DFT results

a-Hf₀.₅Zr₀.₅O₂ on a-SiO₂, Zr atom (bonded to 6 O at 2.01 to 2.47 Å; 4.5 Å from the defect's centre; 6.1 Å into the amorphous Hf0.5Zr0.5O2 from the interface) at interstitial H (charge -1; 3.0 Å into the amorphous Hf0.5Zr0.5O2 from the interface) in a stack by r2SCAN ΔSCF on HSE06 geometries (remark: atoms' shifts narrowly missed their lab check; one small model of the interface) -> ΔBE(Zr 3d) vs. the interior mean of defect-free amorphous Hf₀.₅Zr₀.₅O₂ 0.11 eV
ZnSnO₃ glass, one H2O molecule, static, min.-energy site, 1 cell, d(center–nearest atom) = 2.42 Å in pristine glass, min. contact d(H···O) = 1.71 Å by r2SCAN+rVV10 (remark: a learned potential made the glass; for the intact gas, which may also react with the glass; the energy may include a settling of the glass; a lower site may be missing) -> atoms-in-molecules (AIM) net molecular charge -0.02 e, maximum intramolecular bond length d_max 0.995 angstrom, maximum atomic displacement of the glass 0.49 angstrom, strain energy stored in the glass 0.50 eV
hydroxylated rutile SnO₂(110) with terminal OH at 4.7 nm⁻² and bridging OH at 4.7 nm⁻², reaction O-H* + ZnMe2 → O-ZnMe* + CH4 (first ligand exchange), surface supercell of 1.29 nm² by r2SCAN+rVV10 (remark: sensitive to the slab's thickness) -> q_Bader of the reacting H atom at the TS 0.50 e, q_Bader of the reacting Zn atom at the TS 1.00 e, q_Bader of the reacting C atom at the TS -0.45 e
wurtzite GaN, tin–vacancy complex (Sn(Ga)–V(Ga)), charge 0, spin 1, about Cs symmetry, nucleus: Ga with 4 N at 1.88 to 1.97 Å, 3.86 Å from the atom with the most spin by r2SCAN on HSE06 geometries -> ⁶⁹Ga quadrupole coupling constant -21.1 MHz, integrated spin magnetization in the atom's Voronoi volume -0.002 electrons
amorphous multicomponent oxide with In, Ga and Zn cations in a mole ratio of 2:1:1, In atom (bonded to 5 O; to 6 O without the defect; 2.57 Å from the defect) at an O vacancy (charge 0; the missing O was bonded to 3 In and 1 Zn; nearest metals Zn at 1.5 Å, In at 2.1 Å, In at 2.1 Å, In at 2.6 Å and In at 3.5 Å) by r2SCAN meta-GGA (remark: such values missed their lab check, which had only other elements; a learned potential made the glass; it may ionize in a larger cell; the sign means little, as η is near 1) -> QCC C_Q for In-115 220 MHz, asymmetry ηQ of the quadrupole coupling tensor 0.92
Al₃Os₂ (space group I4/mmm), suspended (001)-oriented film, 2.83 nm in thickness,, [110] transport at 300 K, 20 atomic layers, two Al-terminated surfaces with an as-cut outer Al–Os interlayer distance of 1.26 Å by PBEsol on rescaled r2SCAN geometries (remark: not checked against measurements) -> width-normalized ballistic conductance 20.0 G₀/nm, ballistic conductance normalised to cross-sectional area 0.546 ×10¹⁵ S/m², conductance per unit cross section relative to bulk in the ballistic limit 0.943, ratio of electrical conductivity to that of the bulk for a common constant relaxation time 1.01
silicon adatom on the mixed silicon–tungsten-terminated (110) face of WSi₂ in the C11b structure, bulk-terminated surface by r2SCAN + transition-state theory with r2SCAN vibrations (remark: this method missed its lab check on pure metals' adatoms; this ideal face wouldn't be stable in equilibrium) -> log10 of the defect diffusion coefficient along [1̄10] in cm²/s at 300 °C -8.4
hydroxylated monoclinic ZrO₂ (1̄11) facet with 4.5 μ-OH groups per nm², C atom (in C12H10Co2O6; bonded to 3 C and Co) of reacted dicobalt hexacarbonyl tert-butylacetylene (rearranged), adsorbed at a surface density of 0.75 × 10¹⁴ per cm² by r2SCAN on r2SCAN+rVV10 geometries (remark: other products may be lower) -> ground-state q_Bader(C) -0.07 e, Bader charge of C with the core hole (hole charge included) -1.18 e, gain in QTAIM electron population of the adsorbate due to the core hole (exaggerates the charge transfer) 0.15
In on Al's site near the interface of Al2O3 on As-terminated In0.5Ga0.5As(001), 5.1 Å into the amorphous Al2O3 from interface 1, the upper As-terminated (001) face of In0.5Ga0.5As against Al2O3, at a site bonded to 5 O by r2SCAN meta-GGA (remark: one site in one model; one charge is only metastable; the glass itself may hold the carrier; includes a wider rearrangement of the stack; not converged with the cell's size; the same calculation in HSE06 missed its lab check) -> (0/-1) charge transition level above the VBM of In₀.₅Ga₀.₅As 0.92 eV, (0/-2) charge transition level above the VBM of In₀.₅Ga₀.₅As 0.56 eV
tetragonal (P42/nmc) ZrO2 with La on 3.12% of the cation sites, Sc on 3.12% of the cation sites and compensating vacancies on 1.56% of the O sites, stress-free, one quasi-random Zr30LaScO63 cell by r2SCAN meta-GGA (remark: not checked against measurements) -> shortest lattice parameter of the pseudocubic cell 5.117 angstrom, intermediate pseudocubic lattice parameter 5.120 angstrom, max(apc, bpc, cpc) 5.228 angstrom
rock salt ZnO with Na on 4.17% of the cation sites and Ga on 4.17% of the cation sites, stress-free, one quasi-random Zn44Na2Ga2O48 cell by r2SCAN meta-GGA (remark: the same calculation in r2SCAN+rVV10 missed its lab check) -> energy referenced to the wurtzite polymorph 175.6 meV per formula unit
fluorinated monoclinic HfO₂(1̄11) with a surface F density of 18.3 × 10¹⁴ cm⁻², C atom (bonded to H and 2 C; one of 3 alike) of intact adsorbed MgCp2, adsorbed at a surface density of 0.76 × 10¹⁴ per cm² by r2SCAN ΔSCF on r2SCAN+rVV10 geometries (remark: not checked against measurements; the surface is metastable, as it has a lower form; partly dissociated, with a bond stretched by over 18%; a bond of the surface opens; less sure, as electrons probably drifted into a level that the hole pulls down) -> C 1s BE shift from Cp2Mg vapor (reference atom: C bonded to H, 2 C and Mg) 1.06 eV, final-state part of the C 1s XPS binding-energy shift relative to C bonded to H, 2 C and Mg in isolated MgCp2 -1.18 eV
hydroxylated wurtzite ZnO(0001) (5.6 bridging OH/nm²), surface O atom (bonded to H and Zn, and to Si of the adsorbate; donating an H bond to O; 0.5 Å above the adsorbate-free surface's top heavy atom) beside intact adsorbed SiMe2(NMe2)2, adsorbed at a surface density of 0.92 × 10¹⁴ per cm² by HSE06 ΔSCF on r2SCAN+rVV10 geometries (remark: its lab check passed, but had no case like this; the slab has an unscreened polarization field; the slab's own field lowers the top's lines by roughly 0.2 eV against the substrate's; a bond of the surface opens) -> O 1s core ionization energy (relative to the vacuum level of the surface with no adsorbate, calibrated using one experimental peak) 534.43 eV, O 1s BE shift from the substrate signal 1.32 eV
Ga-Zn-O in the amorphous phase (Ga:Zn at. ratio 1:2), O atom (bonded to 1 Ga and 2 Zn; 3.70 Å from the defect) at an O vacancy holding one H (charge +1; as H on metal; the missing O was bonded to 2 Ga and 1 Zn; nearest metals Zn at 1.9 Å, Ga at 2.0 Å, Ga at 2.4 Å, Zn at 3.2 Å and Ga at 3.3 Å) by r2SCAN meta-GGA (remark: not checked against measurements; a learned potential made the glass; without the cell's charged background, about 0.2 eV higher per unit of positive charge; with the core hole its sign may differ) -> O 1s BE shift (initial state only) vs. mean O BE of the defect-free film 0.05 eV, initial-state contribution to the O 1s binding energy shift, referenced to the same atom with no defect present -0.03 eV
(112̄2)/[11̄00] STGB of close-packed hexagonal Ru, pulled perpendicular to the grain boundary at 0 K, cross-sectional lattice fixed, 44 sites, minimum width 4.7 Å, boundaries spaced 13 Å, plane waves to 450 eV, strain counted from the clean bicrystal by r2SCAN meta-GGA (remark: a rearranged structure's, as it gave way in part first, so it may depend much on the loading steps) -> d_Ru–Ru, most-stretched bond, at σ_max 3.77 angstrom, radius of the largest empty sphere at the stress maximum, to the nearest atomic centre 2.0 angstrom, maximum transverse slip between neighbouring atoms at the ideal strength point 0.4 angstrom
In-Zn-O in the amorphous phase (In:Zn at. ratio 5:1), O atom (bonded to 4 In; 2.67 Å from the defect) at an O vacancy (charge 0; the missing O was bonded to 3 In; nearest metals In at 2.3 Å, In at 2.3 Å, In at 2.4 Å, In at 2.8 Å and In at 3.2 Å) by r2SCAN meta-GGA (remark: such values missed their lab check; a learned potential made the glass) -> ¹⁷O C_Q 3.55 MHz, asymmetry ηQ of the quadrupole coupling tensor 0.72
amorphous SiO₂ slab bearing 4.1 OH per square nanometer of surface, band of the O-H stretch of hydrogen-bonded OH bonded to Si (the higher in wavenumber of 2 such; one mode per cell) at the reacting site after the step O-H* + O-Hf(OH)3* → (O)2Hf(OH)2* + H2O (earlier: HfCl4 binds at O-H and loses Cl as HCl, then H2O replaces the grafted group's Cl with OH, releasing HCl (three times)), simulation cell of 1.5 nm² by DFT (PBEsol) (remark: not checked against measurements; one small patch, and a learned potential made the glass; the product may have lower forms; rough, from few k-points) -> in-plane infrared intensity Ix + Iy per cell 2500 km/mol
reaction Rh(acac)(cod)* → Rh(cod)* + acac* on Rh(211) precovered with 11.2 H per nm², 1.78 nm² cell, acac: acetylacetonate, cod: 1,5-cyclooctadiene by harmonic transition-state theory on rev-vdW-DF2 (remark: this method missed its lab check on clean surfaces' barriers; only an estimate, as no saddle converged; may be too fast, as any rise to the separated fragments isn't counted) -> log10 of the rate constant of the forward reaction in s⁻¹ at 200 °C 10.3, log10 of the rate constant of the forward reaction in s⁻¹ at 300 °C 11.0, log10 of the rate constant of the forward reaction in s⁻¹ at 400 °C 11.5
amorphous In-Ga-Zn oxide (In:Ga:Zn = 2:1:3), O atom (bonded to 1 In, 1 Ga and 2 Zn; 2.66 Å from the defect) at an O vacancy holding one H (charge -1; as H on metal; the missing O was bonded to 2 In and 1 Ga; nearest metals In at 1.9 Å, Ga at 1.9 Å, In at 2.4 Å, Zn at 2.6 Å and Zn at 3.3 Å) by r2SCAN meta-GGA (remark: not checked against measurements; a learned potential made the glass; it may ionize in a larger cell; metals trap two of the electrons, and in HSE06 such forms are almost never as stable as charge +1; without the cell's charged background, about 0.2 eV higher per unit of positive charge; with the core hole its sign may differ) -> O 1s BE shift (initial state only) vs. mean O BE of the defect-free film 0.06 eV, initial-state contribution to the O 1s binding energy shift, referenced to the same atom with no defect present -0.01 eV
Si vacancy near the Si₄O₅N₂/Si(001) interface, 5.1 Å into Si from interface 1, 4-fold Si-coordinated site by TASK (remark: one site in one model; a nearby site is lower; a lower state of another sort isn't counted; the same calculation in HSE06 missed its lab check) -> effective correlation energy U for defect charge q = -1 0.08 eV
gas-phase protolysis NbCp(CO)4 + N2H4 → Nb(NH2NH)(CO)4 + CpH by ωB97M-V//ωB97X-D3(BJ) -> Eckart tunneling correction factor for the highest transition state at 100 °C 1, Eckart tunneling correction factor for the highest transition state at 200 °C 1, Eckart tunneling correction factor for the highest transition state at 300 °C 1, Eckart tunneling correction factor for the highest transition state at 400 °C 1
the N-terminated rock-salt TaN(111) / CsCl-type RuAl(110) junction, listed from the bottom up, matched at 12:8 surface cells, strained by up to 2.2%, each crystal's close-packed rows turned from the last one's by 8° by RPBE (remark: the same calculation in r2SCAN missed its lab check; an idealized interface; a layer is distorted or partly rebuilt; counted to the lower form of the bare face) -> RuAl-on-TaN work of adhesion 1.62 J m⁻²
the reaction SiH3N(CH3)2* → SiH2N(CH3)2* + H* on Si-terminated C54-TiSi2(111) precovered with 1.7 C6H6 per nm², 1.82 nm² cell by harmonic transition-state theory on rev-vdW-DF2 (remark: this method missed its lab check on clean surfaces' barriers; any barrier to entering the layer is left out; may be too fast, as any rise to the separated fragments isn't counted) -> log10 of the reactive sticking coefficient at 300 °C, neglecting site blocking by the layer 0.0
the reaction CH3OH* → CH3O* + H* on Mo(321) precovered with 6.3 I per nm², 1.11 nm² cell by r2SCAN+rVV10//rev-vdW-DF2 (remark: not checked against measurements) -> energy change of the surface reaction, each species adsorbed on its own -1.39 eV